DFT results

r2SCAN+rVV10 run on Bi2Se2S (R-3m), evaluated at temperature T = 600 K finished: median free path (heat carriers) = 18 nm, median speed (heat carriers) = 1.6 km/s, median lifetime (heat carriers) = 10 ps
HSE06 + SOC run on NbCaO4 (P-1), conduction-band electrons finished: Seebeck coefficient at 900 K (doping 1e+18 per cm³) = -796 μV/K, Seebeck coefficient at 900 K (doping 1e+19 per cm³) = -598 μV/K, Seebeck coefficient at 900 K (doping 1e+20 per cm³) = -400 μV/K, Seebeck coefficient at 900 K (doping 1e+21 per cm³) = -204 μV/K